Calculated properties

- Ti3Ir2Pd in P4/mmm: LDA density of states within about 0.4 eV of the Fermi level 1.093 states/eV per atom